Task: estimate the rev-vdW-DF2 result for Ni3Mn3AsP2 [P-6] (+2.4% biaxial strain parallel to (0001), zero out-of-plane strain).
Answer: N(E) within ~0.2 eV of EF 0.710 states/eV per atom, spin polarisation near the Fermi level -55.76 % and largest atomic spin magnetic moment 2.424 μ_B

Task: estimate the DFT (LDA) result for V2CoS2Se2 [Cm] (under biaxial strain of +0.5% in the (001) plane).
Answer: N(E) within ~0.2 eV of EF 0.677 states/eV per atom, energy relative to the unstrained structure 0.554 meV atom⁻¹ and mean in-plane normal stress in the tension-positive convention 1.277 GPa